When tetragonal NiTa (P4/nmm, no. 129) is calculated with DFT-HSE06, the compression modulus is 230 GPa. We ran PET-OMat-S (machine-learned potential) on orthorhombic Br<sub>2</sub>Cl<sub>2</sub>GeNa<sub>2</sub> (Cmmm, no. 65) and found that its compression modulus is 16 GPa. When tetragonal ordered Hf<sub>0.5</sub>Zr<sub>0.5</sub>Ag (P4mm, no. 99) is calculated with PET-OMAD-S (machine-learned potential), the compression modulus is 116 GPa. When monoclinic BaMgO<sub>6</sub>SrTe (Cm, no. 8) is calculated with DFT-r2SCAN (remark: doubtful: the cell is unstable against strain in DFT), the compression modulus is 131 GPa. We ran DFT-PBEsol on tetragonal ordered W<sub>0.5</sub>Mo<sub>0.5</sub>Si<sub>0.25</sub>Ge<sub>1.75</sub> (I4mm, no. 107) and found that its compression modulus is 190 GPa. When trigonal AlBGa<sub>2</sub>Sb<sub>4</sub> (P3m1, no. 156) is calculated with DFT (LDA), the compression modulus is 63 GPa. When orthorhombic Au<sub>6</sub>GaHf<sub>3</sub>Zn<sub>2</sub> (Immm, no. 71) is calculated with DFT-PBEsol, the compression modulus is 156 GPa. We ran MACE-MPA-0 (machine-learned potential) on rhombohedral CoCr<sub>2</sub>O<sub>6</sub>Sn (R3, no. 146) and found that its compression modulus is 176 GPa. When orthorhombic B<sub>2</sub>Co<sub>2</sub>MnNi (Fmm2, no. 42) is calculated with MACE-MPA-0 (machine-learned potential), the compression modulus is 195 GPa. When monoclinic ordered MgSnP<sub>1.5</sub>As<sub>0.5</sub> (C2, no. 5) is calculated with DFT-PBEsol, the compression modulus is 58 GPa. When orthorhombic ordered Hg<sub>0.25</sub>Zn<sub>0.75</sub>Se<sub>0.25</sub>Te<sub>0.25</sub>S<sub>0.5</sub> (Pmm2, no. 25) is calculated with Stillinger-Weber (force field), the compression modulus is 80 GPa. We ran PET-OMAD-S (machine-learned potential) on trigonal AlIn<sub>5</sub>P<sub>6</sub> (P3m1, no. 156) and found that its compression modulus is 66 GPa. When monoclinic ordered Mg<sub>0.25</sub>Cd<sub>0.25</sub>Zn<sub>0.5</sub>Te<sub>0.25</sub>S<sub>0.75</sub> (Cm, no. 8) is calculated with DFT-PBEsol, the compression modulus is 59 GPa. When rhombohedral InO<sub>3</sub>Sc (R3c, no. 161) is calculated with PET-OMAD-S (machine-learned potential), the compression modulus is 167 GPa. We ran DFT-PBEsol on tetragonal LiNaSe (P4/nmm, no. 129) and found that its compression modulus is 32 GPa. When TiRu5Si4 (P4/mmm) is calculated with PET-OMat-S (machine-learned potential), the compression modulus is 236 GPa. When monoclinic C<sub>3</sub>SSe<sub>2</sub>Y<sub>6</sub> (C2/m, no. 12) is calculated with SevenNet-l3i5 (machine-learned potential), the compression modulus is 99 GPa. When rhombohedral AsGePZn (R3m, no. 160) is calculated with PET-OMAD-S (machine-learned potential), the compression modulus is 66 GPa. We ran DFT-PBEsol on monoclinic ordered Hg<sub>0.75</sub>Mg<sub>0.25</sub>S<sub>0.25</sub>Se<sub>0.75</sub> (Pm, no. 6) and found that its compression modulus is 51 GPa. When rhombohedral CuPdSr<sub>2</sub> (R3m, no. 160) is calculated with DFT-r2SCAN, the compression modulus is 26 GPa. We ran DFT-PBEsol on TiHfB2 (Amm2) and found that its compression modulus is 208 GPa. We ran PET-OMat-S (machine-learned potential) on tetragonal AgAlCaLa (P4mm, no. 99) and found that its compression modulus is 41 GPa. When rhombohedral ordered Cd<sub>0.2</sub>Hg<sub>0.4</sub>Zn<sub>0.4</sub>Te (R3m, no. 160) is calculated with PET-OMat-S (machine-learned potential), the compression modulus is 36 GPa. We ran DFT-PBEsol on monoclinic Br<sub>5</sub>ClMgPb<sub>2</sub> (Cm, no. 8) and found that its compression modulus is 17 GPa.